{"formula": "(1110) Ge₅Te₄Se surface", "sg": "I4/mmm", "case": "0.5 Ge (out of Ge₅Te₄Se) termination above Ge₅Te₄Se", "xc": "r2SCAN+rVV10", "workfunction [eV]": 4.6}
{"formula": "Sm3Ir", "sg": "Pnma", "case": "(010) surface, ending in Sm over SmIr", "xc": "r²SCAN", "workfunction [eV]": 2.8}
{"formula": "(001) SnSrP surface", "sg": "P4/nmm", "case": "SrP termination above Sn", "xc": "r2SCAN+rVV10", "workfunction [eV]": 3.1}
{"formula": "(211) Ga₃Ba₁₂O₄ surface", "sg": "Im-3", "case": "Ba termination above Ba and Ba", "xc": "r2SCAN+rVV10", "workfunction [eV]": 2.4}
{"formula": "(001) Sn₂AuLi₂ surface", "sg": "I4₁/amd", "case": "a half layer of Au termination above LiSn", "xc": "r²SCAN", "workfunction [eV]": 4.3}
{"formula": "Dy2Ni3B6", "sg": "Cmmm", "case": "(110) surface, ending in 2 B over Dy", "xc": "r²SCAN", "workfunction [eV]": 4.3}
{"formula": "(001) ZnAgYCa surface", "sg": "P4mm", "case": "Ag termination above Y", "xc": "r²SCAN", "workfunction [eV]": 4.2}
{"formula": "NpPt", "sg": "Cmcm", "case": "(010) surface, ending in Np over Pt", "xc": "r²SCAN", "workfunction [eV]": 2.8}
{"formula": "(110) VTi₃C₂ surface", "sg": "Imma", "case": "Ti termination above TiVC", "xc": "r²SCAN", "workfunction [eV]": 4.0}
{"formula": "V8Mn", "sg": "I4/mmm", "case": "(310) surface, ending in half a plane of V2Mn over 3 V", "xc": "r²SCAN", "workfunction [eV]": 3.8}
{"formula": "(20-1) monoclinic NiP₂ surface", "case": "P termination above Ni", "xc": "r²SCAN", "workfunction [eV]": 5.0}
{"formula": "(10-11) Zn₇Nb₆ surface", "sg": "R-3m", "case": "Nb termination above 2 Zn", "xc": "r²SCAN", "workfunction [eV]": 4.2}
{"formula": "(111) GaCu₃La₂ surface", "sg": "Fmmm", "case": "2 Cu termination above 2 La", "xc": "r²SCAN", "workfunction [eV]": 3.2}
{"formula": "RbHg2", "sg": "Imma", "case": "(001) surface, ending in 2 Hg over Rb", "xc": "r²SCAN", "workfunction [eV]": 2.9}
{"formula": "(01-12) Sb₈Te₃ surface", "sg": "R-3m", "case": "Sb termination above Sb and Te", "xc": "r2SCAN+rVV10", "workfunction [eV]": 4.5}
{"formula": "(110) Ga₂CuRh surface", "sg": "Cmme", "case": "Ga2CuRh termination above Ga2CuRh", "xc": "r²SCAN", "workfunction [eV]": 4.7}